With r2SCAN+rVV10//rev-vdW-DF2, we obtain for the reaction (CH3)2NNH2* → N(CH3)2* + NH2* on Mo(110) precovered with 10.7 CO per nm² (1.12 nm² cell) (remark: the same calculation in rev-vdW-DF2 missed its lab check on clean surfaces' barriers; any barrier to entering the layer is left out) a saddle-point energy with respect to the gaseous reactant of -0.52 eV.